DFT results

* Ac₂TlGe₂ [P4/mbm, #127]: r²SCAN volume 30 Å³ per atom
* CaSn2O4 [Imma]: r²SCAN volume 15 Å³ per atom
* Ga2VO4 [Imma]: r²SCAN volume 10 Å³ per atom
* BaCrN₂ [Cmce, #64]: r²SCAN volume 16 Å³ per atom
* RbTmW₂O₈ (rubidium thulium double tungstate) [C2/c, #15]: HSE06 volume 13 Å³ per atom
* Cu₂GeTeS₂ [Cc, #9]: r²SCAN volume 21 Å³ per atom
* CeNiSb₂ [P4/nmm, #129]: r²SCAN+rVV10 volume 23 Å³ per atom
* Sc₂Mo [P4/nmm, #129]: r²SCAN volume 21 Å³ per atom
* Hf₄Co₂In₃Ga₂ [P2/m, #10]: r²SCAN volume 19 Å³ per atom
* CaScAs [I4/mmm, #139]: PBEsol volume 23 Å³ per atom
* Ba₃Mg₂Bi₄ [C2/m, #12]: r²SCAN+rVV10 volume 37 Å³ per atom
* Y₄CoTe [P2₁/m, #11]: r²SCAN+rVV10 volume 27 Å³ per atom
* TaZn₂ [P6₃/mmc, #194]: r²SCAN volume 15 Å³ per atom
* Heusler ScAu₂Al: r²SCAN volume 18 Å³ per atom
* Mn₅Ge [P2₁/m, #11]: r²SCAN volume 14 Å³ per atom
* Th₄Ru₇Sb₆ [Im3̄m, #229]: r²SCAN+rVV10 volume 20 Å³ per atom
* PbBi₂NiO₆ [P2₁/c, #14]: r²SCAN+rVV10 volume 13 Å³ per atom
* V₇₂MnGe₂₃N₂₄ [Fmm2, #42]: PBEsol volume 12 Å³ per atom
* ScZr₃ [P6₃/mmc, #194]: LDA volume 22 Å³ per atom
* Zr₅Au₃ [P4/mmm, #123]: r²SCAN volume 21 Å³ per atom
* ScHf3O [Pm-3m]: r²SCAN volume 18 Å³ per atom
* TiCrAs₂ [P3̄m1, #164]: r²SCAN volume 17 Å³ per atom
* ZnPt₃O₆ [Cmmm, #65]: r²SCAN volume 11 Å³ per atom
* FeNi₂ [Immm, #71]: r²SCAN volume 11 Å³ per atom